Simulation summary

With the study of doping limits (r2SCAN+rVV10, against HSE06's band edges), we obtain for orthorhombic Ag$_{2}$SnTeS$_{2}$ [Imm2, No. 44] a p-type doping limit above the valence-band top of -0.16 eV. With the study of doping limits (r2SCAN, against HSE06's band edges), we obtain for rhombohedral PbGe(BO$_{3}$)$_{2}$ [R$\bar{3}$, No. 148] a p-type doping limit above the valence-band top of 1.03 eV. Calculations on tetragonal copper indium gallium sulfide Cu$_{2}$InGaS$_{4}$ [I$\bar{4}$, No. 82] with the study of doping limits (r2SCAN, against HSE06's band edges) yield a p-type doping limit above the valence-band top of -0.18 eV and a n-type doping limit below the conduction-band bottom of 0.20 eV. Calculations on trigonal potassium lithium magnesium telluride KLiMgTe$_{2}$ [P3m1, No. 156] with the study of doping limits (r2SCAN, against HSE06's band edges) yield a p-type doping limit above the valence-band top of 0.64 eV and a n-type doping limit below the conduction-band bottom of 0.35 eV. Calculations on DyGaO3 [Pnma] with the study of doping limits (r2SCAN, against HSE06's band edges) yield a p-type doping limit above the valence-band top of 1.09 eV and a n-type doping limit below the conduction-band bottom of 1.202 eV. Calculations on orthorhombic cadmium zinc sulfide Cd$_{3}$ZnS$_{4}$ [Pmn2$_{1}$, No. 31] with the study of doping limits (r2SCAN, against HSE06's band edges) yield a p-type doping limit above the valence-band top of -0.13 eV, a n-type doping limit below the conduction-band bottom of -0.64 eV and a higher doping limit of -0.13 eV. With the study of doping limits (r2SCAN, against HSE06's band edges), we obtain for corundum-type Mg$_{4}$Ta$_{2}$O$_{9}$ [P$\bar{3}$c1, No. 165] a p-type doping limit above the valence-band top of 1.68 eV. Calculations on Y2ScGa3O9 [P63cm] with the study of doping limits (r2SCAN, against HSE06's band edges) yield a p-type doping limit above the valence-band top of 1.50 eV and a n-type doping limit below the conduction-band bottom of -0.02 eV.